Ca3Ge (space group Pm-3m) was studied in r2SCAN, where its shear modulus equals 33 GPa and its Young's modulus of elasticity equals 75 GPa. Sn₂Ti(001) (space group Fddd, no. 70) was studied in r2SCAN, where its γ_surf equals 0.92 J/m².